Computed values

r2SCAN meta-GGA gives two CsCl-type RhAl(110) electrodes joined by 8 C atoms per nm² (layers listed bottom to top, close-packed directions aligned) (remark: an idealized interface) an average Bader charge per C atom in the interlayer of -0.82 e, a nearest-neighbour C–Al spacing (minimum) of 2.02 angstrom and a nearest-neighbour C–Rh spacing (minimum) of 2.01 angstrom.
LAK on r2SCAN geometries predicts that an In atom (neighbours O at 2.15, 2.15, 2.18, 2.22, 2.30 and 2.45 Å; H at 2.15 Å; nearest metal Zn at 2.93 Å; 2.15 Å from the defect) at interstitial H (charge 0; as H on metal; nearest metals Zn at 1.8 Å, In at 2.2 Å, In at 3.0 Å, Zn at 3.1 Å and Zn at 3.3 Å) in InGaZnO4 (amorphous, low density, 5.53 g/cm³) (remark: a learned potential made the glass; the structure isn't a minimum in HSE06; the isotropic part lacks core polarization; this form is never the stable one in HSE06) has an isotropic ¹¹⁵In HFCC of -143 MHz, a smallest-magnitude principal value of the ¹¹⁵In hyperfine tensor of -126 MHz, a principal hyperfine parameter Aii of ¹¹⁵In (second largest in magnitude) of -149 MHz and a ¹¹⁵In A-tensor principal value (largest by absolute value) of -153 MHz.
r2SCAN meta-GGA gives an O atom (bonded to 3 In and 1 Zn; 3.88 Å from the defect) at interstitial H (charge -1; as H on metal; nearest metals In at 1.8 Å, Zn at 2.2 Å, Zn at 2.9 Å, Zn at 2.9 Å and Ga at 3.1 Å) in In-Ga-Zn oxide (amorphous, 1:3:2 metal atomic ratio) (remark: such values missed their lab check; a learned potential made the glass; usually not the lowest form at this charge; includes a lasting rearrangement of the glass) a ¹⁷O C_Q of -2.28 MHz and a quadrupole asymmetry parameter η of 0.51.
harmonic transition-state theory on optB88-vdW//rev-vdW-DF2 gives the Langmuir–Hinshelwood step cyclo[CCH(O)CH2CH2CCHCH2CH2](a) + O(a) → cyclo[CCH(O)CH2CH2CCHCH2CH](a) + OH(a) over Rh(111) (remark: the same calculation in rev-vdW-DF2 missed its lab check on barriers; only an estimate, as no saddle converged) a 200 °C forward rate constant per site at unit coverages, log10(k/s⁻¹) of 2.5, a 300 °C forward rate constant per site at unit coverages, log10(k/s⁻¹) of 4.4, a 400 °C forward rate constant per site at unit coverages, log10(k/s⁻¹) of 5.7 and a log10 of the site-normalized backward rate constant in s⁻¹ at unit coverages, 300 °C of 3.0.
r2SCAN+rVV10//PBE0-D3(BJ) predicts that the gas-phase reaction CH3CCC(CH3)O → CH3CCCO + CH3 has a ΔHr(T = 298 K) of 305.5 kJ mol⁻¹.
r2SCAN + T-matrix and Boltzmann transport gives P on Si's site in β-Si3N4 [P63/m] (charge +1, no free-carrier scattering, 1e20 defects/cm³, 300 K, relaxation-time approximation) (remark: this method missed its lab check on dopants that give free carriers; the defect's scattering is probably a little low; this method makes the pure crystal's conductivity far too high) a phonon frequency at 50% thermal conductivity accumulation of 4.7 THz and a Λph at 50% cumulative κph of 280 nm.
transition-state theory on optB88-vdW//r2SCAN+rVV10 gives the reaction [C5H4N]* + Hf(NEtMe)4 → NEtMe* + [C5H4N]Hf(NEtMe)3* (Hf(NEtMe)4 = tetrakis(ethylmethylamido)hafnium) at a full inhibitor layer of pyridine (bound by pyridine → C5H4N* + ½ H2; 4.7 per nm²), less one molecule per cell, on clean tungsten (110) surface (at a gas pressure of 10 Pa, in a 1.48 nm² simulation cell) (remark: not checked against measurements; from a constrained structure, not a true saddle; with estimated vibrations) a log10 of the surface reaction rate constant relative to the adsorbed state, k in s⁻¹, T = 250 °C of -18.9.
r2SCAN+rVV10 gives wurtzite GaN with Y on 41.7% of the cation sites (stress-free, one quasi-random Ga28Y20N48 cell) an effective coordination of Ga atoms of 3.9, an average length of bonds to Ga of 1.981 angstrom, an effective coordination of Y atoms of 4.0, an average length of bonds to Y of 2.235 angstrom, an effective coordination of N atoms of 3.6 and an average length of bonds to N of 2.048 angstrom.